Calculations on the N$_\text{O}$–H$_\text{i}$ pair in monoclinic HfO$_{2}$ (charge +1, spin 1/2, on the O site with 3 Hf at a mean 2.08 Å, about C1 symmetry, nucleus: H with 1 N at 1.03 Å and 1 Hf at 2.47 Å, part of the defect, 1.03 Å from the atom with the most spin) with r2SCAN on HSE06 geometries (remark: this charge is never the stable one) yield an isotropic hyperfine constant a of the ¹H nucleus of -46.5 MHz, a ¹H anisotropic hyperfine constant b (A∥ = a + 2b) of 24.3 MHz and a spin density integrated over the atom's Voronoi cell of 0.036 electrons.